Crystal; Symmetry; Method; Remark; Result
Lu5InWO12; P1; PBEsol; doubtful; hole mass (harmonic mean over directions) 2.075 m_e
monoclinic Al4BAs3Sb2; #8; PBEsol; doubtful; hole mass (harmonic mean over directions) 0.218 m_e
triclinic WScY5O12; #1; r²SCAN; doubtful; hole mass (harmonic mean over directions) 2.732 m_e
Cs2SiGeH6; Pm; PBEsol; -; "hole mass (harmonic mean over directions) 1.264 m_e; shear modulus (Hill average) 5.44 GPa; Young's modulus (Hill average) 14.04 GPa; Poisson's ratio (Hill average) 0.289; longitudinal speed of sound in a polycrystal 2.442 km/s"
tetragonal PbRaLi2Se4; #121; r2SCAN+SOC; doubtful; hole mass (harmonic mean over directions) 0.847 m_e
tetragonal KHSe; #107; LDA; -; hole mass (harmonic mean over directions) 0.772 m_e
BaSrBiBr; R-3m; rev-vdW-DF2; doubtful; hole mass (harmonic mean over directions) 3.027 m_e
rhombohedral AuBa2As; #160; r²SCAN; doubtful; hole mass (harmonic mean over directions) 2.816 m_e
rhombohedral ReLi2Cl6; #148; PBEsol; doubtful; hole mass (harmonic mean over directions) 2.262 m_e
MgScNS; P4/mmm; LAK; -; hole mass (harmonic mean over directions) 0.389 m_e
tetragonal Mg4KPAs2; #123; PBEsol; -; "hole mass (harmonic mean over directions) 0.592 m_e; shear modulus (Hill average) 12.37 GPa; Young's modulus (Hill average) 32.50 GPa; elastic constant C11 86.76 GPa; elastic constant C12 14.19 GPa"
Cu2HgSiS4; Pc; r²SCAN; -; hole mass (harmonic mean over directions) 0.594 m_e
tetragonal Mo2CaBaO8; #82; r²SCAN; doubtful; hole mass (harmonic mean over directions) 2.553 m_e
monoclinic BiMg4PN6; #8; TASK; doubtful; hole mass (harmonic mean over directions) 1.698 m_e
triclinic AlGaZnSeS2Te; #1; PBEsol; doubtful; hole mass (harmonic mean over directions) 0.355 m_e
monoclinic ZnCd5SeS3Te2; #8; rev-vdW-DF2; doubtful: the gap is so narrow that the bands may be inverted; hole mass (harmonic mean over directions) 0.157 m_e